With PBEsol on rescaled r²SCAN geometries, we obtain for a free-standing 1.29 nm thick (100) film of NiAl in Pm-3m (9 atomic layers, both faces Al-terminated, with 6.1 N atoms/nm² adsorbed in an ordered layer on the top face, 300 K, current along [010]) (remark: not checked against measurements) a Sharvin conductance per unit width with EF shifted by -0.2 eV of 13.8 G₀/nm, a Sharvin conductance per unit width with EF shifted by -0.1 eV of 13.3 G₀/nm, a Sharvin conductance per unit width with EF shifted by +0.1 eV of 13.9 G₀/nm and a Sharvin conductance per unit width with EF shifted by +0.2 eV of 14.7 G₀/nm.
With optB88-vdW//r²SCAN+rVV10, we obtain for the reaction Si-H* + MoOCl4 → Si-(MoOCl4·H)* on (101)-oriented α-cristobalite SiO2 with surface Si–H species at an areal density of 4.9 nm⁻² (1.63 nm² of surface per supercell) (remark: not checked against measurements) an adsorbed-product state energy with respect to the isolated reactants of -0.53 eV.
Calculations on a shorted capacitor of tetragonal (P4mm) BaTiO3 (001) between Ru-ended RuAl(001) electrodes (16 cation planes thick, ending in TiO2 below and BaO above, CsCl-type RuAl strained to fit the film, abrupt single-domain model) with r²SCAN+rVV10 (remark: not checked against measurements; the electrode is strained by up to 5.9%; carriers spilled into the film in r2SCAN+rVV10, so barriers and fields reflect a pinned band edge, not the interface; such voltages were far off in lab checks, mostly with the wrong sign) yield a built-in potential at zero displacement field (top minus bottom electron barrier) of -0.48 V.
Calculations on the reaction O-H* + Ti(OiPr)4 → O-Ti(OiPr)3* + iPrOH (first ligand exchange) on hydroxylated monoclinic ZrO2(001), with 7.5 bridging OH per nm² (1.07 nm² cell) with RPBE//r²SCAN+rVV10 (remark: r2SCAN+rVV10 missed its lab check on barriers; crowded by its periodic images) yield a barrier height referenced to the adsorbed state of 0.20 eV, a TS energy vs. separated reactants of 1.30 eV and a barrier for the back reaction of the adsorbed products of 0.04 eV.
With r²SCAN-D4//ωB97X-D3(BJ), we obtain for the gas-phase dissociation GaMe3(PH3) → GaMe3 + PH3 (remark: not checked against measurements) a 0 K bond dissociation energy of 0.33 eV.
Calculations on C at the Si position next to C at the Si position (CSi–CSi) in beta-N4Si3 (charge -1, spin 1/2, about C1 symmetry, nucleus: Si with 4 N at 1.63 to 1.80 Å, 2.98 Å from the atom with the most spin) with DD-PBE0 on HSE06 geometries (remark: this charge is never the stable one) yield a spin-up minus spin-down electron count in the atom's Voronoi cell of 0.013 electrons.
With r2SCAN meta-GGA, we obtain for the 11 non-hydroxyl O atoms (those within 4 Å of the defect) at interstitial H (charge -1; as a hydroxyl; nearest metals Ga at 2.3 Å, In at 2.8 Å, In at 2.9 Å, In at 3.2 Å and In at 3.3 Å) in non-crystalline InGaZnO4 (remark: not checked against measurements; a learned potential made the glass; it may ionize in a larger cell; metals trap two of the electrons, and in HSE06 such forms are almost never as stable as charge +1; without the cell's charged background, about 0.2 eV higher per unit of positive charge) a mean initial-state ΔEB(O 1s) relative to the same atoms with no defect of -0.23 eV.
With PBEsol ΔSCF on r²SCAN+rVV10 geometries, we obtain for an O atom (in MoO2; bonded to Mo, and to Ti of the surface) of the adsorbed product of the step MoO2Cl* → MoO2* + Cl* (earlier: MoO2Cl2 dissociates at its bond to Cl) on clean (101) face of TiO2 in the anatase structure (at a coverage of 0.86/nm²) (remark: not checked against measurements; the product may have lower forms) an EB(O 1s) − EB(O 1s, O bonded to Mo in MoO2Cl2 gas) of -2.53 eV.
Calculations on the reaction Al(C2H5)3* → Al(C2H5)2* + C2H5* on Al-terminated RuAl(100) precovered with 15.8 O per nm² (1.07 nm² cell) with harmonic transition-state theory on rev-vdW-DF2 (remark: this method missed its lab check on clean surfaces' barriers; the surface itself rearranges; an adsorbed state may be short-lived; it may split as it lands; may include a further rebuilding of the surface; may be too fast, as any rise to the separated fragments isn't counted) yield a decadic logarithm of the forward rate coefficient in s⁻¹ at 200 °C of 11.3, a decadic logarithm of the forward rate coefficient in s⁻¹ at 300 °C of 11.5 and a decadic logarithm of the forward rate coefficient in s⁻¹ at 400 °C of 11.6.
With HSE06-D3(BJ)//r²SCAN+rVV10, we obtain for the reaction GeH3* → GeH2* + H* (decomposition of an adsorbed fragment; the group's H moves to a surface Si atom that is bonded to its site, and its Ge atom bonds to a surface Si atom that is bonded to its site) at neighbouring atoms of two dimers in one row (Si-GeH3 and Si-H) on otherwise clean silicon (001)-(2×1) surface (slab model with a 2.36 nm² lateral cell) (remark: not checked against measurements; a state with two lone dangling bonds may have a lower, spin-polarized form; the path was followed in a higher electronic state) a ΔE_rxn of -0.30 eV.
Calculations on N_O in amorphous In-Ga-Zn-O (In:Ga:Zn = 1:1:2) (at an O site originally bonded to In at 2.04 Å, Zn at 2.07 Å, Zn at 2.10 Å, In at 2.17 Å, Fermi level at the conduction band minimum, against ½N2 and ½O2) with r2SCAN meta-GGA (remark: a learned potential made the glass; not checked against measurements, and a related check on crystals missed; one site in one model) yield a defect formation energy, q = +1 of 5.00 eV and a defect formation energy, q = -1 of 3.91 eV.
With transition-state theory with Eckart tunneling on CCSD(T)//ωB97X-D3(BJ), we obtain for the gas-phase silylation reaction YCl3 + SiH4 → Y(SiH3)Cl2 + HCl (remark: not checked against measurements; in ωB97M-V at 300 °C it's limited by the products' separation, so only an upper bound; its basis overbinds saddles with such heavy atoms, so the barrier is probably too low) a log10 of the high-pressure-limit rate constant (cm³ molecule⁻¹ s⁻¹) at 100 °C of -39.8, a log10 of the high-pressure-limit rate constant (cm³ molecule⁻¹ s⁻¹) at 200 °C of -33.0, a log10 of the high-pressure-limit rate constant (cm³ molecule⁻¹ s⁻¹) at 300 °C of -28.6 and a log10 of the high-pressure-limit rate constant (cm³ molecule⁻¹ s⁻¹) at 400 °C of -25.5.